* Si2H6* + Br* → SiH3SiH2* + HBr* step on Si-terminated Mo3Si(110) bearing a Br precoverage of 7.4 atoms per nm², slab cell with a surface area of 1.35 nm²: rev-vdW-DF2 (remark: this method missed its lab check on clean surfaces' barriers; the layer rearranges into a higher form than its reference, and a lower one may exist; the barrier may be too low, as DFT didn't follow the whole path) activation energy relative to the separately adsorbed reactants 1.35 eV